First-principles data

Crystal  Symmetry  System  Method  Remark  a_iso(²⁷Al) [MHz]  ²⁷Al anisotropic hyperfine constant b (A∥ = a + 2b) [MHz]
wurtzite aluminium nitride  P6_3mc  Be_Al–Ti_Al center, charge +1, spin 1/2, about Cs symmetry, nucleus: Al with 4 N at 1.89 to 1.90 Å, 2.84 Å from the atom with the most spin  DD-PBE0 on HSE06 geometries  the isotropic part lacks core polarization  6.92  0.41